1. antimony at the Σ5 (210)[001] symmetric tilt grain boundary in fcc copper, solute on the most highly compressed Cu site, 0.86 nm² of boundary per solute atom: r2SCAN meta-GGA (remark: this method missed its lab check) segregation energy relative to a substitutional site in bulk Cu (negative = favorable segregation) 0.02 eV